Calculated properties

HSE06@PBE predicts that a (10-10) slab of aluminum nitride (10.8 Å thick film) has a calculated bandgap of 3.88 eV. Experimentally, bulk AlN (hexagonal, P63mc) has a band gap of 5.9 eV (293 K). r²SCAN+D3(BJ) gives an ultrathin sheet of Ga2TeSe (P3m1, no. 156) (N = 3 layers) (remark: doubtful) a VBM depth below vacuum of 4.63 eV. r2SCAN meta-GGA predicts that Mn2SeSO8 (Amm2, no. 38) has a hole eff. mass (directional harmonic avg.) of 1.253 m_e, a highest spin moment of any atom of 4.579 Bohr magnetons and a formation energy referenced to the Cmcm phases of MnSO4 and MnSeO4 of 6.081 meV atom⁻¹. DFT (PBEsol) gives neutral Vac_{Ga} in copper gallium aluminum oxide Cu2GaAlO4 (P-3m1, no. 164) (relative to the pure elements, supercell of 32 atoms) a ΔEf of 6.77 eV. DFT (PBE) gives a (110) slab of molybdenum cobalt silicide MoCoSi (F-43m, no. 216) (5.9 Å thick film) a surface energy of 1.99 J m-2. SevenNet-0 (machine-learned potential) gives the yttrium tantalum selenide YTaSe6 (Pm, no. 6) (remark: doubtful: it includes the strain energy of another functional's geometry) a ΔEf of -0.87 eV per atom. DFT (PBE) gives an ultrathin sheet of Pt3Se4S2 an electron affinity of 4.41 eV. DFT (PBEsol) gives Cu3In2GaS3Se3 (P31m) a N(E) within ~0.4 eV of EF of 0.227 states/eV per atom and a formation energy referenced to the P3m1 phases of CuInSSe and CuGaSSe of -5.194 meV atom⁻¹. SevenNet-l3i5 (machine-learned potential) gives the silver indium gallium telluride Ag2InGaTe4 (I-4, no. 82) an atomic volume of 33.4 Å³ per atom. DFT (PBEsol) gives the (100) surface of InAl2P2As (Imm2) (6.0 Å film) a mean nearest-neighbour (NN) spacing of 2.394 Å, a height difference between the highest and lowest nuclei in the film of 4.717 Å and a minimum distance between any two atoms of 2.327 Å. PET-OMat-S (machine-learned potential) predicts that a (101) slab of nickel(II) sulfide (P42/mmc, no. 131) (14.2 Å thick film) has a surface energy of 0.65 J m-2. DFT (PBEsol) gives a (010) slab of strontium calcium oxide SrCa3O4 (C2/m, no. 12) (6.9 Å thick film) a surface energy of 1.38 J m-2. DFT (PBE) gives a neutral O interstitial in Nb2CO (P-6m2) (36-atom cell) a displacement d_max of the most displaced host atom of 0.243 Å. DFT (PBE) gives Sb_{Si} in MoSiAs (P4/nmm, no. 129) (sublattice concentration 1/8) a substitutional energy of 2.36 eV. MACE-MPA-0 (machine-learned potential) gives Pb8C6SnGe (F-43m) a G_VRH of 23.33 GPa, an E_Hill of 62.34 GPa, a maximum zone-centre vibrational frequency of the computational cell of 370.6 1/cm and a formation energy referenced to the P-43m phases of Pb4C3Ge and Pb4C3Sn of 4.991 meV atom⁻¹. HSE06 hybrid DFT predicts that a sheet of BiSb3Te6 (Cm) (1 layer) has a VBM depth below vacuum of 5.26 eV. PBE+D3(BJ) gives As substituting for Se (next to 2 Hf and 1 Sn) in HfSnSe4 (P2/m) (1 in 16) an a of 5.864 Å, a b of 3.788 Å, a lattice constant c of 6.831 Å, an average nearest-neighbor distance at the 3-coordinate dopant site of 2.672 Å and a relative change in mean atomic volume of 0.537 %. DFT (PBE) gives Fe_{Mo} (next to 3 S, 2 Se and 1 Te) in a sheet of Mo2S2SeTe (doped with 25% iron) a calculated energy gap between occupied and unoccupied states of 0.000 eV. DFT (PBEsol) gives Al2InGa3As6 (Cm) a calculated bandgap of 0.47 eV. DFT (PBEsol) predicts that F_{O} (4-fold site) in strontium zirconium titanium oxide Sr2ZrTiO6 (I4/m, no. 87) (doped with 8.33% fluorine) has a calculated max. energy gap near EF of 2.949 eV and a calculated energy gap between occupied and unoccupied states of 0.000 eV. r²SCAN+D3(BJ) gives In3GaAl2As6 (Pm) (remark: doubtful: it includes the strain energy of another functional's geometry) a formation energy referenced to the Pm phases of In2AlAs3 and Ga2AlAs3 of 14.21 meV atom⁻¹. DFT (PBEsol) gives B_{C} (site 1 of 2) in Ti6AlSiC4 (P-6m2, no. 187) (sublattice concentration 1/16) a substitutional energy of 1.39 eV. r2SCAN meta-GGA predicts that P_{O} (site 2 of 3) in Te2GeO6 (P21/c, no. 14) (sublattice concentration 1/24) (remark: doubtful: it includes the strain energy of another functional's geometry) has a substitutional energy of 4.89 eV. DFT (PBEsol) predicts that a (111) thin film of LuGa3 intermetallic (~10 Å thick, outermost Ga replaced by Tl) has a work function of 3.88 eV.